DFT results

Ti(CH3)Cl3 adsorbed on Si-terminated C54-TiSi2(111) precovered with 17.6 Ti per nm² (1.36 nm² cell) was studied in rev-vdW-DF2 (remark: the program warned about an electronic state; it may split as it lands), where its shortest bond between an Ti atom of the adsorbate and an Ti atom of the surface equals 2.69 angstrom, its shortest C-Ti distance (adsorbate C, surface Ti) equals 2.18 angstrom, its shortest Cl-Ti distance (adsorbate Cl, surface Ti) equals 2.46 angstrom, its internal Ti-C bond length of the adsorbate equals 2.30 angstrom, its maximum C–H bond distance in the adsorbate equals 1.12 angstrom and its maximum Ti–Cl bond distance in the adsorbate equals 2.68 angstrom.